DFT results

Ga2SeS (P-6m2), neutral Se-on-Ga antisite (next to 1 Ga and 3 S), 32-atom cell, from the pure elements
functional: PET-OMat-S+D3(BJ) (machine-learned potential)
formation energy: 2.48 eV

LiGeTaO₅ (C2/c, no. 15)
functional: DFT (PBE)
remark: doubtful: it includes the strain energy of another functional's geometry
formation energy: -2.28 eV per atom

Ni₂InSn (Fm-3m, no. 225)
functional: vdW-DF-C09
volume: 15.4 Å³ per atom

ordered Li₀.₅K₀.₅F (I-42d, no. 122)
functional: DFT (r2SCAN)
remark: doubtful: it includes the strain energy of another functional's geometry
formation energy: -3.01 eV per atom

WSSe (P-6m2, no. 187)
functional: rVV10
lattice constant a: 3.279 Å
lattice constant c: 12.84 Å
density: 8.188 g/cm³
mean distance to the nearest neighbour: 2.508 Å
mean distance from W to its 6 nearest neighbours: 2.508 Å

Al5P2As3 (R3m), neutral Li interstitial, 40-atom cell
functional: DFT (PBEsol)
largest shift of a host atom: 0.064 Å

B20 rhodium germanide, antimony substituting for germanium (SbGe), sublattice concentration 1/16
functional: r2SCAN+SOC
density of states within about 0.4 eV of the Fermi level: 0.259 states/eV per atom

ordered Ga₁.₅Al₀.₅O₃ (R3, no. 146), silicon substituting for gallium (SiGa) (site 3 of 3), sublattice concentration 1/12
functional: MACE-MPA-0 (machine-learned potential)
substitution energy: -1.58 eV